DFT results

| Crystal | Method | Remark | Result |
|---|---|---|---|
| Mg0.8125Hg0.1875S/GaAs heterojunction on GaAs(110) | HSE06 + spin-orbit coupling | - | barrier height for holes going from the first layer to the second layer -1.916 eV; theoretical Eg(first layer) 3.206 eV; theoretical Eg(second layer) 1.304 eV |
| wolframite NiWO4(120)/rhombohedral LiCoO2(0001) | r2SCAN+rVV10 with HSE06 band edges | - | barrier height for holes going from the film to the substrate -1.26 eV; barrier height for electrons going from the substrate to the film -1.62 eV |
| orthorhombic YAlO3(001)/trigonal SrSb2O6(10-11) | r2SCAN+rVV10 with HSE06 band edges | - | barrier height for holes going from the film to the substrate 1.22 eV; barrier height for electrons going from the substrate to the film 3.72 eV |
| cubic RuAl(100)/rhombohedral Y6WO12(11-20) | r2SCAN+rVV10 | - | minimum atom–atom distance between film and substrate 2.00 angstrom; interfacial dipole shift 2.93 eV |
| In(101) in contact with Si3N4(10−10) (β-silicon nitride type) | r2SCAN+rVV10 | this method failed its lab check | work of interfacial separation per unit area 1.36 J m⁻²; work of adhesion Wad (at most 2γ_metal) 1.03 J m⁻²; Young's contact angle 0 degrees |
| amorphous La0.9Ti0.1O1.55 on GaP | r2SCAN | a learned potential made the glass; this method failed its lab check | ρ (insulator) 6.003 g cm⁻³; insulator's high-frequency relative permittivity ε∞ 4.311 |
| Ge0.21875Si0.78125/Ge0.03125Si0.96875 heterojunction on Si0.9375Ge0.0625(001) | HSE06 + spin-orbit coupling | - | barrier height for electrons going from the first layer to the second layer -0.082 eV; barrier height for holes going from the first layer to the second layer 0.187 eV; theoretical Eg(first layer) 0.985 eV; theoretical Eg(second layer) 1.090 eV |
| In0.3125Ga0.6875P/Ge on GaAs(110) | HSE06 + spin-orbit coupling | - | barrier height for holes going from the first layer to the second layer -0.965 eV; theoretical Eg(first layer) 1.924 eV; theoretical Eg(second layer) 0.711 eV |